According to r2SCAN, GaZnAg4 in Pmm2 has a dNN(Ag–Zn) of 2.59 Å, a dNN(Ag–Ga) of 2.60 Å and a nearest-neighbour Ag–Ag distance of 2.84 Å.
At the r2SCAN level, CoNiRh in P21/m shows a nearest-neighbour Co–Co distance of 2.45 Å, a dNN(Co–Ni) of 2.50 Å and a dNN(Co–Rh) of 2.52 Å.
At the r2SCAN level, LuLa2S3 in P-3m1 shows a dNN(Lu–S) of 2.72 Å and a dNN(La–S) of 2.90 Å.
According to r2SCAN, Ga8Pd3Ca3 in Immm has a dNN(Pd–Ga) of 2.56 Å, a dNN(Ca–Pd) of 3.07 Å and a dNN(Ca–Ga) of 3.09 Å.
At the r²SCAN+U level, OsFeO4 in I4_1md shows a dNN(Os–O) of 1.93 Å and a dNN(Fe–O) of 1.96 Å.
At the r2SCAN level, Ti4CuSnC2 in P-6m2 shows a dNN(Ti–C) of 2.12 Å, a dNN(Ti–Cu) of 2.72 Å and a dNN(Ti–Sn) of 2.95 Å.
At the r2SCAN level, W3B2 in Immm shows a nearest-neighbour B–B distance of 1.74 Å and a dNN(W–B) of 2.23 Å.
At the r²SCAN+rVV10 level, CeBaCl6 in C2/m shows a dNN(Ce–Cl) of 2.57 Å and a dNN(Ba–Cl) of 3.19 Å.
At the r2SCAN level, Cr3V3Si2 in Pmm2 shows a dNN(V–Cr) of 2.28 Å, a nearest-neighbour V–V distance of 2.28 Å, a nearest-neighbour Cr–Cr distance of 2.29 Å, a dNN(Cr–Si) of 2.55 Å and a dNN(V–Si) of 2.55 Å.
According to r2SCAN, Co4SmB4 in P4_2/n has a nearest-neighbour B–B distance of 1.78 Å, a dNN(Co–B) of 1.97 Å and a dNN(Sm–B) of 2.78 Å.
At the r²SCAN+U level, NpY2Ba3O9 in Immm shows a dNN(Np–O) of 2.05 Å, a dNN(Y–O) of 2.15 Å and a dNN(Ba–O) of 2.88 Å.
At the r2SCAN level, Ra2InO3Cl in P4/nmm shows a dNN(In–O) of 2.09 Å, a dNN(Ra–O) of 2.69 Å and a dNN(Ra–Cl) of 3.25 Å.
According to r2SCAN, Pd3SbTe in Pmc21 has a dNN(Pd–Sb) of 2.60 Å and a dNN(Pd–Te) of 2.65 Å.
According to r2SCAN, AlPt6Mn in P4/mmm has a dNN(Pt–Al) of 2.74 Å, a nearest-neighbour Pt–Pt distance of 2.74 Å and a dNN(Mn–Pt) of 2.76 Å.
According to r2SCAN, Ca3Ni4Ge4 in I-43m has a dNN(Ni–Ge) of 2.28 Å and a dNN(Ca–Ge) of 2.99 Å.
At the r²SCAN+rVV10 level, CsAlP2Se3S4 in C2 shows a dNN(P–S) of 2.02 Å, a dNN(P–Se) of 2.17 Å, a dNN(Al–S) of 2.41 Å and a dNN(Cs–Se) of 3.61 Å.
According to r2SCAN, Al2ZnAu2Y in P-3m1 has a dNN(Au–Al) of 2.53 Å, a dNN(Zn–Al) of 2.82 Å and a dNN(Y–Au) of 3.15 Å.
At the r2SCAN level, YMgRh2Ge2 in P-3m1 shows a dNN(Rh–Ge) of 2.53 Å, a dNN(Mg–Rh) of 2.64 Å and a dNN(Y–Ge) of 3.03 Å.
At the r²SCAN+rVV10 level, Mn2RaSb2 in I4/mmm shows a dNN(Mn–Sb) of 2.74 Å and a dNN(Ra–Sb) of 3.73 Å.
At the r²SCAN+rVV10 level, SrSe3 in P21 shows a nearest-neighbour Se–Se distance of 2.42 Å and a dNN(Sr–Se) of 3.01 Å.
According to r²SCAN+U+rVV10, Rb2VI4Cl2 in C2/m has a dNN(V–Cl) of 2.24 Å, a dNN(V–I) of 2.77 Å and a dNN(Rb–Cl) of 3.52 Å.
At the r²SCAN+U level, NpAm6O12 in R-3 shows a dNN(Np–O) of 2.16 Å and a dNN(Am–O) of 2.26 Å.
At the r2SCAN level, Ga5Zn4Ag in C2/m shows a dNN(Zn–Ga) of 2.62 Å, a nearest-neighbour Zn–Zn distance of 2.63 Å, a nearest-neighbour Ga–Ga distance of 2.68 Å and a dNN(Ag–Zn) of 2.74 Å.
According to r²SCAN+U+rVV10, LiCo(CO3)2·4H2O in Cc has a dNN(H–O) of 0.97 Å, a dNN(C–O) of 1.26 Å, a dNN(Co–O) of 1.89 Å and a dNN(Li–O) of 1.90 Å.